## LiAsTeO₆ (P3̄1c)
r2SCAN + spin-orbit coupling results
valence spin splitting: 0.00 meV
valence spin splitting coefficient α: 0.00 eV Å
conduction spin splitting: 0.00 meV
conduction spin splitting coefficient α: 0.00 eV Å

## CdSO3 (R-3)
r2SCAN + spin-orbit coupling results
valence spin splitting: 0.00 meV
valence spin splitting coefficient α: 0.00 eV Å
conduction spin splitting: 0.00 meV
conduction spin splitting coefficient α: 0.00 eV Å

## In₃LiCs₂F₁₂ (R3̄m)
r2SCAN + spin-orbit coupling results
valence spin splitting: 0.00 meV
valence spin splitting coefficient α: 0.00 eV Å
conduction spin splitting: 0.00 meV
conduction spin splitting coefficient α: 0.00 eV Å

## TaK₃Po₂Se₂ (Fmm2)
r2SCAN + spin-orbit coupling results
valence spin splitting: 2 meV
valence spin splitting coefficient α: 0.06 eV Å
conduction spin splitting: 15 meV
conduction spin splitting coefficient α: 0.35 eV Å

## ScKO₂ (P6₃/mmc)
r2SCAN + spin-orbit coupling results
valence spin splitting: 0.00 meV
valence spin splitting coefficient α: 0.00 eV Å
conduction spin splitting: 0.00 meV
conduction spin splitting coefficient α: 0.00 eV Å

## C₃H₈NaO₆P (P2₁/c)
r2SCAN + spin-orbit coupling results
valence spin splitting: 0.00 meV
valence spin splitting coefficient α: 0.00 eV Å
conduction spin splitting: 0.00 meV
conduction spin splitting coefficient α: 0.00 eV Å

## SnAl₄S₇ (Pmn2₁)
r2SCAN + spin-orbit coupling results
valence spin splitting: 0.00 meV
conduction spin splitting: 0.00 meV
conduction spin splitting coefficient α: 0.15 eV Å

## MnS₂ (P2₁/c)
r2SCAN + spin-orbit coupling results
valence spin splitting: 0.00 meV
valence spin splitting coefficient α: 0.00 eV Å
conduction spin splitting: 0.00 meV
conduction spin splitting coefficient α: 0.00 eV Å

## ZnCaOSe (Pnma)
r2SCAN + spin-orbit coupling results
valence spin splitting: 0.00 meV
valence spin splitting coefficient α: 0.00 eV Å
conduction spin splitting: 0.00 meV
conduction spin splitting coefficient α: 0.00 eV Å

## BaSi2As2 (P42mc)
r2SCAN + spin-orbit coupling results
valence spin splitting: 0.00 meV
conduction spin splitting: 0.00 meV
conduction spin splitting coefficient α: 0.06 eV Å

## CaSr₂PN (P4/mmm)
r2SCAN + spin-orbit coupling results
valence spin splitting: 0.00 meV
valence spin splitting coefficient α: 0.00 eV Å
conduction spin splitting: 0.00 meV
conduction spin splitting coefficient α: 0.00 eV Å

## CdF₂·H₂O (Cmc2₁)
r2SCAN + spin-orbit coupling results
valence spin splitting: 1 meV
conduction spin splitting: 0.00 meV

## YKSiS₄ (P2₁)
r2SCAN + spin-orbit coupling results
valence spin splitting: 2 meV
conduction spin splitting: 1 meV

## KHg2AlS4 (I222)
r2SCAN + spin-orbit coupling results
valence spin splitting: 17 meV
valence spin splitting coefficient α: 0.14 eV Å
conduction spin splitting: 0.00 meV
conduction spin splitting coefficient α: 0.09 eV Å

## cubic CdO2 (Pa-3)
r2SCAN + spin-orbit coupling results
valence spin splitting: 0.00 meV
valence spin splitting coefficient α: 0.00 eV Å
conduction spin splitting: 0.00 meV
conduction spin splitting coefficient α: 0.00 eV Å

## TlLi₂Br₃ (P4̄m2)
r2SCAN + spin-orbit coupling results
valence spin splitting: 64 meV
conduction spin splitting: 7 meV
conduction spin splitting coefficient α: 0.16 eV Å

## V₂Mg₂SrO₈ (I4₁cd)
r2SCAN + spin-orbit coupling results
valence spin splitting: 0.00 meV
conduction spin splitting: 0.00 meV

## SnBiNaS₃ (P2₁/m)
r2SCAN + spin-orbit coupling results
valence spin splitting: 0.00 meV
valence spin splitting coefficient α: 0.00 eV Å
conduction spin splitting: 0.00 meV
conduction spin splitting coefficient α: 0.00 eV Å

## Ag₃K₇O₈ (P1)
r2SCAN + spin-orbit coupling results
valence spin splitting: 1 meV
conduction spin splitting: 0.00 meV

## BaZrAs₂O₈ (C2/m)
r2SCAN + spin-orbit coupling results
valence spin splitting: 0.00 meV
valence spin splitting coefficient α: 0.00 eV Å
conduction spin splitting: 0.00 meV
conduction spin splitting coefficient α: 0.00 eV Å

## MgLi₂H₄ (Pbam)
r2SCAN + spin-orbit coupling results
valence spin splitting: 0.00 meV
valence spin splitting coefficient α: 0.00 eV Å
conduction spin splitting: 0.00 meV
conduction spin splitting coefficient α: 0.00 eV Å

## V₂Ca₂BaO₈ (R3̄m)
r2SCAN + spin-orbit coupling results
valence spin splitting: 0.00 meV
valence spin splitting coefficient α: 0.00 eV Å
conduction spin splitting: 0.00 meV
conduction spin splitting coefficient α: 0.00 eV Å

## PbLiPO₄ (Pna2₁)
r2SCAN + spin-orbit coupling results
valence spin splitting: 0.00 meV
valence spin splitting coefficient α: 0.07 eV Å
conduction spin splitting: 0.00 meV
conduction spin splitting coefficient α: 0.11 eV Å

## BiNa₂Rb₄Sb (P6̄m2)
r2SCAN + spin-orbit coupling results
valence spin splitting: 0.00 meV
conduction spin splitting: 0.00 meV

## ordered Mg₀.₇₅Cd₀.₂₅Te (P4̄m2)
r2SCAN + spin-orbit coupling results
valence spin splitting: 0.00 meV
conduction spin splitting: 1 meV
conduction spin splitting coefficient α: 0.08 eV Å

## UMgSrO₅ (C2/c)
r2SCAN + spin-orbit coupling results
valence spin splitting: 0.00 meV
valence spin splitting coefficient α: 0.00 eV Å
conduction spin splitting: 0.00 meV
conduction spin splitting coefficient α: 0.00 eV Å

## northupite (Na₃MgC₂O₆Cl)
r2SCAN + spin-orbit coupling results
valence spin splitting: 0.00 meV
valence spin splitting coefficient α: 0.00 eV Å
conduction spin splitting: 0.00 meV
conduction spin splitting coefficient α: 0.00 eV Å

## Rb3Au3As2 (R-3m)
r2SCAN + spin-orbit coupling results
valence spin splitting: 0.00 meV
valence spin splitting coefficient α: 0.00 eV Å
conduction spin splitting: 0.00 meV
conduction spin splitting coefficient α: 0.00 eV Å

## PbSiSe3 (C2/m)
r2SCAN + spin-orbit coupling results
valence spin splitting: 0.00 meV
valence spin splitting coefficient α: 0.00 eV Å
conduction spin splitting: 0.00 meV
conduction spin splitting coefficient α: 0.00 eV Å

## Rb3TaPo3Se (R3m)
r2SCAN + spin-orbit coupling results
valence spin splitting: 0.00 meV
conduction spin splitting: 1 meV
conduction spin splitting coefficient α: 0.07 eV Å

## C13H8ClNO4 (Cc)
r2SCAN + spin-orbit coupling results
valence spin splitting: 0.00 meV
conduction spin splitting: 0.00 meV

## C₇H₉FN₂O₂ (P1̄)
r2SCAN + spin-orbit coupling results
valence spin splitting: 0.00 meV
valence spin splitting coefficient α: 0.00 eV Å
conduction spin splitting: 0.00 meV
conduction spin splitting coefficient α: 0.00 eV Å